With PBEsol, we obtain for the Fe₃Pd₅(110) surface (space group #123) (5.7 Å slab) a density of states within about 0.2 eV of the Fermi energy of 0.854 states/eV per atom and a largest local spin magnetic moment μ_spin of 3.247 μ_B. Calculations on the fcc gold(101̄1) surface (12.1 Å slab) with HSE06 yield a density of states within about 0.2 eV of the Fermi energy of 0.238 states/eV per atom. Calculations on the ScIrGa(100) surface (space group #62) (12.6 Å slab) with HSE06 yield a density of states within about 0.2 eV of the Fermi energy of 0.506 states/eV per atom. With PBEsol, we obtain for the Ti₂NbSn(110) surface (space group #40) (8.5 Å slab) a density of states within about 0.2 eV of the Fermi energy of 1.350 states/eV per atom. With PBEsol, we obtain for the Zr₃Ta₂AlC₂(112̄0) surface (space group #156) (6.3 Å slab) a density of states within about 0.2 eV of the Fermi energy of 0.746 states/eV per atom. With PBEsol, we obtain for the (100) surface of Zr2AuC (space group Cmcm) (6.5 Å film) a density of states within about 0.2 eV of the Fermi energy of 0.623 states/eV per atom. With PBEsol, we obtain for the Pd₈GaTe₂(100) surface (space group #2) (8.1 Å slab) a density of states within about 0.2 eV of the Fermi energy of 0.578 states/eV per atom. With r2SCAN+SOC, we obtain for the SnPtGe(110) surface (space group #216) (8.8 Å slab) a density of states within about 0.2 eV of the Fermi energy of 0.331 states/eV per atom. With HSE06, we obtain for the (010) surface of MoCoNi2Si5 (space group Imm2) (7.6 Å film) a density of states within about 0.2 eV of the Fermi energy of 0.271 states/eV per atom. Calculations on the RhPt₃(100) surface (space group #139) (5.8 Å slab) with r2SCAN+SOC (remark: doubtful) yield a density of states within about 0.2 eV of the Fermi energy of 1.617 states/eV per atom. Calculations on the NbCo₂B₂(010) surface (space group #36) (19.0 Å slab) with vdW-DF3-opt1 yield a density of states within about 0.2 eV of the Fermi energy of 0.732 states/eV per atom. Calculations on the HfTiTaPd(110) surface (space group #99) (4.6 Å slab) with r2SCAN+SOC yield a density of states within about 0.2 eV of the Fermi energy of 1.140 states/eV per atom. With PBEsol, we obtain for the LaAu₃Al₃(010) surface (space group #59) (10.6 Å slab) a density of states within about 0.2 eV of the Fermi energy of 0.506 states/eV per atom. With r2SCAN, we obtain for the YPtGa₄(110) surface (space group #63) (12.2 Å slab) a density of states within about 0.2 eV of the Fermi energy of 0.376 states/eV per atom. Calculations on the (11-20) surface of SrPt2Si (space group P6222) (10.3 Å film) with MS0 yield a density of states within about 0.2 eV of the Fermi energy of 0.308 states/eV per atom. Calculations on the Fe₄Pd₄Ni(001) surface (space group #139) (7.2 Å slab) with SOGGA yield a density of states within about 0.2 eV of the Fermi energy of 1.034 states/eV per atom and a largest local spin magnetic moment μ_spin of 3.028 μ_B.